At the rev-vdW-DF2 level, the step in which adsorbed CHCHCHCHCH and adsorbed O react to give adsorbed CHCHCHCHC and adsorbed OH on Ru(0001) shows a C-H distance in the transition state (breaking bond) of 1.47 Å, a H-O distance in the transition state (forming bond) of 1.29 Å, a magnitude of the transition state's imaginary frequency (rigid slab) of 1570 cm-1, a net Bader charge on the adsorbate in the transition state of -1.50 e and a zero-point correction to the forward barrier of -0.12 eV.